Computed values

formula	symmetry	system	method	remark	result
rhombohedral ScTaP2	#166	-	DFT-PBEsol	-	DOS within ~0.2 eV of EF 0.359 states/eV per atom; ⟨vF⟩ 5.342 10⁵ m/s; Voigt–Reuss–Hill shear modulus 84.25 GPa; E_Hill 211.9 GPa; elastic constant C11 255.3 GPa; elastic constant C12 72.89 GPa
alpha-Zr	-	+4.5% [11-20]/[0001] shear strain	SCAN+rVV10	-	DOS within ~0.2 eV of EF 0.944 states/eV per atom; ⟨vF⟩ 3.350 10⁵ m/s; ΔE vs. the undeformed cell 3.680 meV per atom; shear stress σs 1.210 GPa
tetragonal YFe2Ga2C	#123	-	DFT-r2SCAN	-	DOS within ~0.2 eV of EF 0.489 states/eV per atom
rocksalt TiC	#225	+1.5% uniaxial deformation along [001], cell otherwise fixed	DFT-PBEsol	-	DOS within ~0.2 eV of EF 0.150 states/eV per atom; ⟨vF⟩ 5.602 10⁵ m/s; intraband plasma frequency ωp (isotropic average) 3.583 eV; Drude ħω_p (ab-plane component) 3.580 eV; Drude plasma energy ħω_p along the c axis 3.590 eV; ⟨ρλ⟩ (orientational average) 23.42 10⁻¹⁶ Ω m²
orthorhombic ScV5	#65	-	HSE03+SOC	-	DOS within ~0.2 eV of EF 1.132 states/eV per atom
cubic Cd6Ga2N	#225	-	DFT-PBEsol	-	DOS within ~0.2 eV of EF 0.365 states/eV per atom
tetragonal Ti2WIn	#123	+3% uniaxial deformation along [110], cell otherwise fixed	WC	-	DOS within ~0.2 eV of EF 0.678 states/eV per atom; ⟨vF⟩ 3.202 10⁵ m/s
cubic W7Ge	#200	at the lattice parameters of V7Ge	DFT-HSE06	-	DOS within ~0.2 eV of EF 0.408 states/eV per atom
hexagonal BaAu2	#191	-	DFT-PBEsol	doubtful	DOS within ~0.2 eV of EF 0.370 states/eV per atom; ⟨vF⟩ 5.912 10⁵ m/s
B27 TiSi	-	biaxial ε∥ = -0.5%, (001) plane	WC	-	DOS within ~0.2 eV of EF 0.312 states/eV per atom
monoclinic Sn3SiGe4	#8	pressure: 1.5 GPa	DFT-HSE06	-	DOS within ~0.2 eV of EF 0.035 states/eV per atom
orthorhombic PtPd2	#63	-	r²SCAN+rVV10	-	DOS within ~0.2 eV of EF 1.805 states/eV per atom
rhombohedral Y2Al2Se	#166	at the lattice parameters of Y2Ga2Se	TM	-	DOS within ~0.2 eV of EF 0.311 states/eV per atom
CaZnAsN	P4/nmm	on the lattice of CaNiAsN	DFT-PBEsol	-	DOS within ~0.2 eV of EF 0.222 states/eV per atom
tetragonal Ba5In	#123	biaxial ε∥ = -2.4%, (100) plane	TASK	-	DOS within ~0.2 eV of EF 1.068 states/eV per atom
hexagonal Ti4PdInC2	#187	-	MS-B86bl	-	DOS within ~0.2 eV of EF 0.674 states/eV per atom
tetragonal BaRuNiAs2	#119	-	v2-sregTM	-	DOS within ~0.2 eV of EF 0.836 states/eV per atom
C15 NbCo2	#227	+1% uniaxial deformation along [111]	r²SCAN+SOC	-	DOS within ~0.2 eV of EF 1.484 states/eV per atom; ΔE vs. the undeformed cell 1.381 meV per atom; uniaxial tensile stress (negative in compression) 3.471 GPa
orthorhombic W3Ir5	#38	at the lattice parameters of V3Ir5	MS2	-	DOS within ~0.2 eV of EF 0.513 states/eV per atom
tetragonal NiGaAs	#129	-	DFT (LDA)	-	DOS within ~0.2 eV of EF 0.407 states/eV per atom
tetragonal AuCu2In	#123	-	DFT-PBEsol	-	DOS within ~0.2 eV of EF 0.277 states/eV per atom; ⟨vF⟩ 11.38 10⁵ m/s; Voigt–Reuss–Hill shear modulus 37.48 GPa; E_Hill 103.0 GPa; elastic constant C11 184.3 GPa; elastic constant C12 107.8 GPa
cubic Cu7Si	#225	+0.5% uniaxial deformation along [110]	DFT-PBEsol	-	DOS within ~0.2 eV of EF 0.278 states/eV per atom; ΔE vs. the undeformed cell 0.155 meV per atom; uniaxial tensile stress (negative in compression) 0.859 GPa
tetragonal AgZr2Au3	#123	-	DFT-r2SCAN	-	DOS within ~0.2 eV of EF 0.855 states/eV per atom; intraband plasma frequency ωp (isotropic average) 5.161 eV; Drude ħω_p (ab-plane component) 5.374 eV; ⟨ρλ⟩ (orientational average) 9.901 10⁻¹⁶ Ω m²; basal-plane resistivity scaling figure of merit (ρ0λ) 8.621 10⁻¹⁶ Ω m²; (ρλ)_c 14.08 10⁻¹⁶ Ω m²
HfZr2S2Se2Te2	Cm	-1.2% biaxial strain in the (001) plane	HSE06+D3(BJ)	-	DOS within ~0.2 eV of EF 0.063 states/eV per atom
A15 Ta3Sn	-	-1% uniaxial deformation along [111]	DFT-HSE06	doubtful: the k-mesh, or the interpolation on it, may be too coarse	DOS within ~0.2 eV of EF 0.831 states/eV per atom
tetragonal BaGa3In	#107	-	OFR2	-	DOS within ~0.2 eV of EF 0.327 states/eV per atom
orthorhombic CrB4	#71	biaxial ε∥ = -1.6%, (001) plane	DFT-r2SCAN	-	DOS within ~0.2 eV of EF 0.080 states/eV per atom; ΔE vs. the undeformed cell 8.116 meV per atom; avg. in-plane stress (+ = tension) -11.52 GPa
cubic VGe	#198	-	LAK	-	DOS within ~0.2 eV of EF 0.475 states/eV per atom
tetragonal V2NbSi2	#127	at the lattice parameters of Ti2NbSi2	r²SCAN+SOC	-	DOS within ~0.2 eV of EF 0.741 states/eV per atom
tetragonal TaNi2Si2	#139	-	r²SCAN+SOC	-	DOS within ~0.2 eV of EF 0.454 states/eV per atom
Ni2AuIn	P4/mmm	-	r²SCAN-L	-	DOS within ~0.2 eV of EF 0.330 states/eV per atom
rhombohedral LaPtNiAl	#160	-	r²SCAN+rVV10	-	DOS within ~0.2 eV of EF 0.577 states/eV per atom; ⟨vF⟩ 4.786 10⁵ m/s